DFT results

We ran DFT-r2SCAN on cubic GdTl$_3$ [Pm$\bar{3}$m] and found that its net spin moment is 0.0 Bohr magnetons per atom. We ran DFT-r2SCAN on monoclinic Na(NH$_3$)H [Cc] and found that its net spin moment is 0.0 Bohr magnetons per atom. We ran r2SCAN+rVV10 on orthorhombic CoTeI [Pmmn] (remark: the magnetic order is undecided) and found that its net spin moment is 0.0 Bohr magnetons per atom. When W2Be2C3 [P63/mmc] is calculated with DFT-r2SCAN, the net spin moment is 0.0 Bohr magnetons per atom. When monoclinic NaLiGeO$_3$ [Cc] is calculated with DFT-PBE, the net spin moment is 0.0 Bohr magnetons per atom. We ran r2SCAN+rVV10 on tetragonal NaVO$_2$F$_2$ [I4$_1$md] and found that its net spin moment is 0.0 Bohr magnetons per atom. We ran DFT-r2SCAN on orthorhombic LaPtH$_3$ [Cmcm] and found that its net spin moment is 0.0 Bohr magnetons per atom. When monoclinic Gd$_2$Cr$_2$C$_3$ [C2/m] is calculated with DFT-r2SCAN (remark: the magnetic order is undecided), the net spin moment is 0.1 Bohr magnetons per atom. When CsCl-type PbS is calculated with r2SCAN+rVV10, the net spin moment is 0.0 Bohr magnetons per atom. When monoclinic Na$_2$ZnSiSe$_4$ [C2] is calculated with DFT-r2SCAN, the net spin moment is 0.0 Bohr magnetons per atom. We ran DFT-r2SCAN on cubic LiTaN$_2$ [Fd$\bar{3}$m] and found that its net spin moment is 0.0 Bohr magnetons per atom. When tetragonal Fe$_2$Co$_6$H [I4/mmm] is calculated with DFT-r2SCAN, the net spin moment is 1.9 Bohr magnetons per atom.